Computed values

1. rhombohedral Al₂Se₃ (R3, no. 146): HSE03 computed energy gap 1.92 eV; vs measured: Al2Se3 (α): band gap 3.1 eV
2. NiAs-type NiTe: PW91 density of states within about 0.2 eV of the Fermi energy 0.590 states/eV per atom, Fermi velocity averaged over the Fermi surface 5.000 10⁵ m/s
3. tetragonal Al₂O₂Se (I4/mmm, no. 139): RPBE average volume per atom 12.9 Å³/atom
4. orthorhombic Sb₂SSeI₂ (Pmn2₁, no. 31): PBE+D3(BJ) lattice parameter a 4.081 Å, unit-cell parameter b 8.548 Å, c lattice constant 10.25 Å, crystal density 5.649 g/cm^3, mean NN distance 2.764 Å, shortest S–X distance (X in the first shell) 2.507 Å
5. orthorhombic ZnSiO₃ (Ibam, no. 72), -1.5% equibiaxial strain in (001): HSE06@PBE computed energy gap 5.48 eV
6. triclinic Zn₃CoRbF₉ (P1, no. 1): PBE+U formation energy from the elements -2.58 eV/atom
7. MgPb3O4 (I4mm), +1.5% biaxial strain in the (001) plane: LDA electron effective mass m* 0.39 m_e
8. orthorhombic In₂BAs₃ (Imm2, no. 44): PET-OMat-S (machine-learned potential) (remark: without LO-TO splitting) highest-frequency Γ mode without LO–TO splitting 575 cm^-1